Computed values

- LuCrB4 in Cmmm: r2SCAN enthalpy of formation -0.73 eV/atom